Simulation summary

near-interfacial V_O defect with one H atom added, a-HfO2 on a-InGaZn4O7, 6.7 Å deep in a-InGaZn4O7, measured from interface 1 by r²SCAN (remark: one site in one model; one charge is only metastable; the glass itself may hold the carrier; the passivant doesn't stay bonded at the defect; includes a wider rearrangement of the stack; its depth differs with its charge; the same calculation in HSE06 missed its lab check) => ε(+3/+1) − E_VBM, a-InGaZn4O7 1.85 eV
BH3/a-Al2O3 with 7.2 surface OH groups per nm², 0.90 intact molecules per nm² by rev-vdW-DF2//r2SCAN+rVV10 (remark: not checked against measurements; one small patch, and a learned potential made the glass; counts from the monomer, though the vapour can be largely dimers; the surface is metastable, as it has a lower form; a bond of the surface opens) => E_ads (negative for stable adsorption) -1.56 eV
diamond cubic Si (Fd-3m), interstitial W, net spin 1 μB at charge +1 and 0 μB at charge 0 by DD-r2SCAN (remark: such values missed their lab check) => photoluminescence linewidth at 0 K for recombination of a conduction-band electron with the defect in charge state +1 0.11 eV, 0 K emission peak width (FWHM) for capture of a VBM hole by the 0 charge state 0.11 eV
adsorbate-free Mo (110) facet, C atom (in C4H10AlO; bonded to 3 H and Al) of reacted AlMe2(OiPr) (split into C4H10AlO (on Mo) and CH3 (on Mo)), surface coverage 0.89 nm⁻² by r2SCAN on r2SCAN+rVV10 geometries (remark: other products may be lower) => ground-state Bader charge of C -0.70 e
amorphous SiO2 with 4.1 Si-CH3 per nm², recoil ejection of CH3 from the surface, whole CH3 group kicked along the outward surface normal, 1 C–Si bond to the surface, group's C atom 0.82 Å below the topmost atom, 1.45 nm² cell, 0 K by r²SCAN (remark: not checked against measurements; a learned potential made the glass) => rigid separation energy of neutral CH3 from the surface (no atoms relaxed) 4.43 eV
zircon-type ZrSiO4, vacant oxygen site, charge -1, spin 1/2, about Cs symmetry, nucleus: O with 1 Si at 1.63 Å and 2 Zr at 2.14 to 2.26 Å, 3.98 Å from the atom with the most spin, mean of 2 alike by HSE06 => ¹⁷O A-tensor eigenvalue of smallest magnitude -5.05 MHz, ¹⁷O A-tensor eigenvalue of intermediate magnitude -5.15 MHz, ¹⁷O HFC principal value A_ii (greatest in magnitude) -7.23 MHz, core spin-polarisation contribution to A_iso(¹⁷O) 0.30 MHz
BHF(a) → BH(a) + F(a) on the Ir(111) facet by rev-vdW-DF2 (remark: not checked against measurements) => reaction energy relative to isolated adsorbed species, without coadsorbate interactions 0.49 eV
MeSO3H adsorbed on β-Si3N4(0001) with 6.0 NH2 and 6.0 NH per nm², coverage 0.67 per nm², reacted: split into CH3SO3 (unbound) and H (on N), 1 O-H bond opened by ωB97M-V//r2SCAN+rVV10 (remark: not checked against measurements; other products may be lower) => adsorption energy of the reacted state relative to the gas-phase molecule (negative if exothermic) -1.53 eV
aqueous conversion of [W(OH)3(H2O)3]⁺ (distorted octahedral, triplet) to [W(OH)3(H2O)2]⁺ (trigonal bipyramidal, triplet), water gained or lost referenced to the liquid by PBE0-D3(BJ)/SMD//B3LYP-D4 with no outer waters (remark: not checked against measurements) => standard Gibbs energy change (ΔG°, 25 °C) 1.5 kJ/mol
AlCl3F on Al-terminated γ-TiAl(110) by rev-vdW-DF2 (remark: this method missed its lab check) => ΔE_form (ref. Al(s), HCl(g), HF(g), H2(g)) -6.51 eV
self-adatom on Rh(211) precovered with 23.4 Si atoms nm⁻², slab area 1.07 × 10⁻¹⁴ cm² per cell by optB88-vdW//rev-vdW-DF2 (remark: the same calculation in rev-vdW-DF2 missed its lab check on clean surfaces; the surface itself rearranges; the layer rearranges into a lower form than its reference; an adsorbed state may be short-lived; the layer has a lower arrangement that the search missed) => ΔE_form vs. Rh(s) -1.33 eV, shift in adsorption energy vs. the clean surface (positive if weaker) -1.71 eV
amorphous In-Ga-Zn oxide (In:Ga:Zn = 1:3:2), O atom (neighbours Ga at 1.85 Å (which has 4 O), Zn at 2.10 Å (4 O), In at 2.11 Å (5 O)), defect-free, quenched sample 2, 1 eV broadening, energy scale calibrated to ZnO's measured peak by r2SCAN with half a core hole (remark: not checked against measurements; a learned potential made the glass) => oxygen K-edge photoabsorption cross section at peak 1 of 3 1.20 Mb, absolute height of the 2nd of 3 peaks in the oxygen K-edge absorption spectrum 0.77 Mb, peak absorption cross section σ_peak at the oxygen K edge (3rd peak out of 3) 0.54 Mb
H abstraction from H2O* to give OH* and H* on Ru(0001) bearing 1.3 PhEt per nm², 1.59 nm² cell, PhEt: ethylbenzene by optB88-vdW//rev-vdW-DF2 (remark: the same calculation in rev-vdW-DF2 missed its lab check on clean surfaces' barriers; the clean surface's cell may differ in width) => change in apparent activation energy relative to the clean surface, both measured from the gas phase -0.16 eV
substrate-free ZrO2 film with a thickness of 8 cation layers, cut parallel to the (101) plane of the polar Pca21 crystal, c as the polar axis, uptake of 4 H2O per surface in a 37 Å² cell by r2SCAN+rVV10 (remark: not checked against measurements) => bulk energy of the parent phase with respect to monoclinic P21/c bulk 34.8 meV per cation
alpha-Ga2O3 (R-3c), Mo on Ga's site, charge +3 by HSE06 => d_Mo–O (3 nearest O) 1.79 Å, Mo–O stretching force constant for the 3 nearest O neighbors 22.6 eV/Å², d(Mo–O) for the 4th–6th nearest O atoms 2.05 Å, bond-stretching force constant k between Mo and its 4th through 6th closest O atoms 3.2 eV/Å²
wurtzite AlN (P63mc), Ti on Al's site next to interstitial H, charge 0, Cs symmetry, local vibrational mode: the 2nd highest of 3 by r²SCAN => Δω_harm (H→D at the defect) -403.8 cm⁻¹, H/D wavenumber ratio in the harmonic approximation on deuteration of the defect 1.383